Simulation summary

With PBE, we obtain for a 2D sheet of monoclinic PtSn2SSe5 [#8] (1-layer slab) a direction-averaged hole mass m_h (harmonic mean) of 0.620 m0.
With PBE, we obtain for Fe substituting for Ru in LaRuSi [P4/nmm] (1 in 8) (remark: doubtful: it includes the strain energy of another functional's geometry) a substitutional energy of 0.82 eV.
With r2SCAN, we obtain for orthorhombic Bi4O4TeSe [#65] an average electron effective mass of 0.16 m0.
Calculations on cubic AlSb [#216] with PBEsol yield a calculated energy band gap of 1.18 eV. Experiment gives AlSb (F-43m) a band gap of 1.6 eV (300 K).
With PBEsol, we obtain for a (010) slab of orthorhombic AuPd2Mn3 [#65] (12.0-Å-thick slab) a mean NN distance of 2.677 Å, a film thickness (nucleus to nucleus) of 10.33 Å and a shortest interatomic distance d_min of 2.632 Å.
Calculations on tetragonal SnSi4C3Ge2 [#119] with PET-OMat-S (machine-learned potential) yield a lowest ω_opt(Γ) (< 0 if imaginary) of 90.03 cm-1.
Calculations on tetragonal AlLiO2 [#123] with PBEsol yield a Hill shear modulus of 163.3 GPa, a Hill Young's modulus E_H of 384.6 GPa, a C11 of 399.5 GPa, a C12 of 33.58 GPa, a C13 of 87.98 GPa and a C33 of 628.5 GPa.
Calculations on a film, in (110) orientation, of TaC (thickness ~9 Å, Nb replacing the outermost Ta atoms) with PBEsol yield a mean NN distance of 2.155 Å, a z_max − z_min of the atomic positions of 7.875 Å and a d_NN between a substituted site and the rest of the film of 2.089 Å.
Calculations on Fe(Ti) in rhombohedral TiBaO3 (1 out of 7) with PBEsol yield a maximum atom-resolved spin moment of 1.688 μB.
With PBE, we obtain for a (11-20) slab of rhombohedral ordered Ga0.2Al0.8As0.6Sb0.4 [#160] (4.2-Å-thick slab) an electron affinity χ of 3.68 eV.
With PBEsol, we obtain for a (0001) slab of rhombohedral Y2O3 [#167] (7.5-Å-thick slab) a surface formation energy of 1.49 J m-2. When Y2O3 (cubic, Ia-3) is measured, the mean surface energy is 1.66 J/m² (surface enthalpy).
With r2SCAN+rVV10, we obtain for a (010) slab of orthorhombic ordered NiSi0.5Ge0.5 [#26] (11.3-Å-thick slab) an E_vac − E_F of 4.43 eV.
Calculations on a (110) slab of diamond (C) (H-passivated thin film, t = 6.3 Å) with RPBE yield an ionization energy of 3.39 eV.
Calculations on a 2D sheet of Si3AsP2 with LDA (remark: doubtful: it includes the strain energy of another functional's geometry) yield a ΔE_mix vs. isostructural 2D SiP and 2D SiAs of 4.548 meV atom⁻¹.
Calculations on W(Si)⁰ (site 1 of 2) in trigonal WSiC2 [#156] (supercell size: 32 atoms) with PBEsol yield a density of states within about 0.4 eV of the Fermi energy of 0.344 states/eV per atom.
With PET-MAD-S 1.6+D3(BJ) (machine-learned potential), we obtain for trigonal Al3Ga3As2PSb3 [#157] a longitudinal wave speed c_L in a polycrystal of 4.874 km/s, a polycrystalline transverse sound velocity of 2.742 km/s and an elastic-constant Debye temperature T_D of 310.6 K.
With LDA, we obtain for a (11-20) slab of trigonal ordered Sc0.5Al0.5N [#156] (6.7-Å-thick slab) an electron affinity χ of 2.36 eV.
Calculations on a (110) slab of tetragonal ordered W0.2Mo0.8 [#87] (14.8-Å-thick slab) with r2SCAN yield an E_vac − E_F of 3.83 eV.
With vdW-DF-cx, we obtain for a sheet of AlNbN2Br2 [Pm] (2 layers) (remark: doubtful) an ionization energy of 5.62 eV.
Calculations on Va(Ti)⁰ in monoclinic ordered Hf0.5Zr0.25Ti0.25N [#12] (supercell size: 32 atoms) with r2SCAN yield an average nearest-neighbor outward relaxation at the defect site of 0.108 Å and a max. displacement of host atoms of 0.114 Å.
With rev-vdW-DF2, we obtain for As(Te) (site 4 of 5) in trigonal ordered W0.5Mo0.5Se0.75Te1.25 [#156] (6.67% As-doped) an a of 3.441 Å, a c lattice constant of 27.07 Å, a ⟨d⟩ from the doped site to its 3 NNs of 2.552 Å and a per-atom volume change ΔV/V_0 of -1.468 %.
With AM05, we obtain for Zn on the B site in PbB2GeO6 [R-3, #148] (on 1 of 8 sublattice sites) (remark: doubtful: it includes the strain energy of another functional's geometry) a substitutional energy of 4.89 eV.
Calculations on the (110) surface of InAlN2 [I-42d] (8.4 Å film) with PBE yield a surface formation energy of 1.72 J m-2.
With rVV10, we obtain for a (001) slab of C49-TiSi2 (9.0-Å-thick slab) a density of states within about 0.2 eV of the Fermi energy of 0.366 states/eV per atom.